formula  space group  method  remark  BiAs3S6–BiP3S6 mixing energy (P21/m endmembers as reference) [meV per atom]
monoclinic Bi2AsP5S12  Pm, #6  MS1  doubtful: it includes the strain energy of another functional's geometry  -2.964